Within HSE06, K2CdSnCl6 (R3) is found to have a theoretical energy gap of 3.20 eV.

Within r2SCAN+rVV10, C24H42As2Cl2Pd (P-1) is found to have an electron band mass of 6.00 mₑ.

Ag3(AsF6)F2 (C222, orthorhombic) was studied in HSE06, where its theoretical minimum direct energy gap equals 3.11 eV and its theoretical energy gap including spin-orbit interaction equals 3.06 eV.

Within r2SCAN+U, LiWF6 (P-1) is found to have a B_0 of 16 GPa.

LaNiAuGe2 (P4/nmm) was studied in r2SCAN, where its g(E_F) equals 0.36 per eV per atom.

Within r2SCAN, Ce2PrPm3N6 (C2/m, monoclinic) is found to have a volume of 16.6 Å³/atom.

Within r2SCAN, YFeAl4 (P21/m) is found to have a bulk resistivity times mean free path along the axis where the product is largest of 41.6 ×10⁻¹⁶ Ω m².

KNaTcBr6 (P-31c, trigonal) was studied in r2SCAN+rVV10, where its EFG V_zz (K) equals -0.158 ×10²¹ V/m², its EFG asymmetry parameter η at the K site equals 0.02, its K quadrupolar coupling magnitude equals 0.231 MHz, its highest ν_NQR(K) equals 0.115 MHz, its EFG V_zz (Na) equals 0.31 ×10²¹ V/m² and its EFG asymmetry parameter η at the Na site equals 0.01.

PbVOBr4 (C2, monoclinic) was studied in r2SCAN+U+rVV10, where its hole mass 8° off the a-axis equals 2.5 mₑ, its b-axis hole effective mass equals 3.0 mₑ and its hole eff. mass (8° from ab-plane normal) equals 6.2 mₑ.

Within r2SCAN shifted to the HSE06 gap, InVO4 (indium vanadate) (Pnc2, orthorhombic) is found to have a static refractive index n(0) of 2.30, an electronic part of the relative permittivity (ε_el) of 5.27, a refractive index at 589 nm of 2.40, a Δn (long-wavelength limit) of 0.203, a birefringence Δn at 589 nm of 0.233 and an Abbe number (ν_d) of 16.

Zr2Mo3Mn (R-3m, rhombohedral) was studied in r2SCAN, where its g(E_F) equals 0.70 per eV per atom.

RbCuUSe4 (P21/m, monoclinic) was studied in r2SCAN+rVV10, where its formation energy equals -1.09 eV atom⁻¹.

Gd2AgSi3 (Imm2, orthorhombic) was studied in r2SCAN, where its formation energy equals -0.64 eV atom⁻¹.

Y7Rh3 (P63mc, hexagonal) was studied in r2SCAN, where its volume equals 26.0 Å³/atom.

Sr2MgAu4Si3 (P-4m2, tetragonal) was studied in r2SCAN, where its bulk resistivity times mean free path along the axis where the product is largest equals 16.4 ×10⁻¹⁶ Ω m².

Mg2Ni2In (C2/c) was studied in r2SCAN, where its volume equals 16.5 Å³/atom.

Within r2SCAN, Cs3HgF6 (P21/c, monoclinic) is found to have a mean atoms-in-molecules (AIM) charge on Cs of 0.92 e, a mean atoms-in-molecules (AIM) charge on Hg of 1.58 e and a mean atoms-in-molecules (AIM) charge on F of -0.73 e.

Within r2SCAN+U, BaMo2O2(P2O7)2 (P21/c, monoclinic) is found to have a B/G of 2.09, a speed of sound (longitudinal) of 5.62 km/s, a shear wave velocity of 3.04 km/s, a mean sound speed of 3.39 km/s, a T_D of 426 K and a κ_ph,min of 1.2 W/mK.

YAg6Al6 (Immm) was studied in r2SCAN, where its n(Y 4d) per atom summed over filled states equals 2.3, its yttrium 4d band centre (filled states only, Fermi level at zero) equals -2.43 eV, its n(Ag 4d) per atom summed over filled states equals 9.8, its silver 4d band centre (filled states only, Fermi level at zero) equals -5.79 eV, its n(Al 3p) per atom summed over filled states equals 2.6 and its aluminum 3p band centre (filled states only, Fermi level at zero) equals -4.12 eV.

Pb2InGeS5 (Cmc21, orthorhombic) was studied in r2SCAN, where its S 3p PDOS at E_F (states/eV/S atom) equals 0.066.

LaYRu2Si2 (P4mm, tetragonal) was studied in r2SCAN, where its C_abs/V of a small sphere in water (400–700 nm) equals 16 μm²/μm³ and its C_abs/V of a small sphere in water (700–1350 nm) equals 6.0 μm²/μm³.

MgCr2Te4 (Fd-3m, cubic) was studied in r2SCAN+rVV10, where its formation energy equals -0.60 eV atom⁻¹.

La2Pd3Al9 (Cmcm, orthorhombic) was studied in r2SCAN, where its volume equals 18.0 Å³/atom.

C14H24Cu2O18 (P-1) was studied in r2SCAN+rVV10, where its hydrostatic pressure coefficient of the energy gap equals 68.0 meV/GPa, its theoretical ∂E_g/∂(ln V) equals -1.46 eV, its theoretical a_V (lowest direct gap) equals -1.35 eV and its bulk modulus equals 21.5 GPa.